DFT results

When HfTi3O8 in I-42m is calculated with MS2 (remark: doubtful: it includes the strain energy of another functional's geometry), the formation energy referenced to the P42/nmc phases of HfO₂ and TiO₂ is -9.876 meV per atom.

We ran DFT-PBE on HfTiO4 in I41/a (remark: doubtful: it includes the strain energy of another functional's geometry) and found that its formation energy referenced to the P42/nmc phases of HfO₂ and TiO₂ is -58.48 meV per atom.

When Hf3 O8 Ti1 in I4̄2m, tetragonal is calculated with WC (remark: doubtful: it includes the strain energy of another functional's geometry), the formation energy referenced to the P42/nmc phases of HfO₂ and TiO₂ is -27.48 meV per atom.